Simulation summary

Formula; Symmetry; Theory; Fraction of hole scattering due to polar phonons in the pure crystal at 600 K [%]; AMSET p-type PF_best/PF_worst at 600 K and the optimal doping for the best axis; Doping-optimised p-type AMSET power factor along the most favourable axis at 600 K [μW/(cm K²)]; Hole conductivity σp from AMSET (10¹⁹ holes/cm³, 600 K) [S/cm]; AMSET carrier mobility at a p-type doping level of 10¹⁹ cm⁻³ and T = 600 K [cm² V⁻¹ s⁻¹]
tetragonal HgInAlSe4; I-4; AMSET without the carriers' screening of phonons (r2SCAN's bands fitted to HSE06's, with spin-orbit coupling); 95; 2.0; 6.7; 13; 8
monoclinic Cu3HgZn2GaSiTe8; P2; AMSET without the carriers' screening of phonons (r2SCAN's bands fitted to HSE06's, with spin-orbit coupling); 95; 1.1; 20.5; 72; 45
marcasite-type RuP2; Pnnm; AMSET without the carriers' screening of phonons (r2SCAN's bands fitted to HSE06's, with spin-orbit coupling); 96; 1.8; 92.8; 216; 135
rhombohedral CaPb4Se5; R-3m; AMSET without the carriers' screening of phonons (r2SCAN's bands fitted to HSE06's, with spin-orbit coupling); 99; 1.2; 5.5; 95; 59
orthorhombic Sr2HgAs2; Cmc21; AMSET without the carriers' screening of phonons (r2SCAN's bands fitted to HSE06's, with spin-orbit coupling); 96; 2.2; 11.6; 34; 21